DFT results

crystal, space group, system, theory, remark, result
orthorhombic YRu₂CP, Cmcm, "(100)-oriented surface, film thickness 5.6 Å", SOGGA, -, electronic density of states near the Fermi level (within about 0.2 eV) 0.724 states/eV per atom
monoclinic PdNi₃, C2/m, "(010)-oriented surface, film thickness 3.9 Å", r²SCAN, -, electronic density of states near the Fermi level (within about 0.2 eV) 1.107 states/eV per atom; degree of spin polarisation around EF -69.07 %; maximum local spin moment 0.951 Bohr magnetons
cubic ordered SrMg₀.₅Zn₀.₅, Fm3̄m, "(110)-oriented surface, film thickness 11.2 Å", r2SCAN+D3(BJ)-ATM, -, electronic density of states near the Fermi level (within about 0.2 eV) 0.879 states/eV per atom
monoclinic Pt₂Pd₈Bi, C2/m, "(100)-oriented surface, film thickness 6.9 Å", r²SCAN, -, electronic density of states near the Fermi level (within about 0.2 eV) 1.226 states/eV per atom
orthorhombic SrCuZn₃, Cmcm, "(100)-oriented surface, film thickness 12.0 Å", r²SCAN, -, electronic density of states near the Fermi level (within about 0.2 eV) 0.596 states/eV per atom
YbCuSb, P63mc, "(11-20) surface, 6.7 Å film", PBEsol, doubtful, electronic density of states near the Fermi level (within about 0.2 eV) 2.725 states/eV per atom
Ni3Cu, P4/mmm, -, r²SCAN, -, electronic density of states near the Fermi level (within about 0.2 eV) 0.962 states/eV per atom; ⟨vF⟩ 3.039 10⁵ m/s; degree of spin polarisation around EF -67.38 %; maximum local spin moment 0.777 Bohr magnetons
Sc2MnFeCGe2, Cm, "(010) surface, 7.3 Å film", PBEsol, -, electronic density of states near the Fermi level (within about 0.2 eV) 0.761 states/eV per atom; degree of spin polarisation around EF -4.63 %; maximum local spin moment 1.994 Bohr magnetons
La2PtPd2, Immm, -, r2SCAN+rVV10, -, electronic density of states near the Fermi level (within about 0.2 eV) 0.527 states/eV per atom
cubic HfZrRuRh, F4̄3m, -, HSE06, -, electronic density of states near the Fermi level (within about 0.2 eV) 0.664 states/eV per atom
orthorhombic gadolinium monosilicide, Pnma, "(010)-oriented surface, film thickness 5.8 Å", PBEsol, -, electronic density of states near the Fermi level (within about 0.2 eV) 1.053 states/eV per atom; degree of spin polarisation around EF -13.00 %; maximum local spin moment 7.189 Bohr magnetons
rhombohedral zirconium ditelluride, R3̄m, "2D form, 2 layers thick", HSEsol+SOC, -, electronic density of states near the Fermi level (within about 0.2 eV) 0.181 states/eV per atom